Computed values

Calculations on a (10-10)-oriented surface of ReRu in P-3m1, trigonal (slab thickness = 9.5 Å) with GGA-PBEsol yield a calculated band gap of 0.00 eV.
With GGA-PBE, we obtain for the (0001) surface of La2O3 in P-3m1 (5.9 Å film) an ionization energy of 5.61 eV.
With GGA-PBE, we obtain for CoNi2Si6 in I4/mmm a volume of 13.1 Å³ per atom.
Calculations on a two-dimensional crystal of BiSbI6 in R3, rhombohedral (layer number N = 1) with PBE+D3(BJ) yield an electron affinity of 3.89 eV.
Calculations on Li2Pd7Pt5Cd2 in I-42m, tetragonal with GGA-PBEsol yield a density of 13.78 g/cm³, a mean distance to the nearest neighbour of 2.703 Å, a lattice constant a of 5.502 Å, a lattice constant c of 15.60 Å, a mean distance from Pt to its 12 nearest neighbours of 2.745 Å and a mean distance from Pd to its 12 nearest neighbours of 2.759 Å.
With r²SCAN, we obtain for Ta incorporated on the W sublattice in MoPt2-type WPt2 (1 in every 9 substituted) a substitution energy of -1.49 eV.
With MS2, we obtain for Mo3IrO8 in P2/m, monoclinic a magnetic moment of 0.42 μB per atom.
With GGA-PBE, we obtain for In incorporated on the Al sublattice (site 5 of 6) in ordered AlAs0.5P0.5 in P3m1, trigonal (1 in every 18 substituted) (remark: doubtful: it includes the strain energy of another functional's geometry) a substitution energy of 0.76 eV.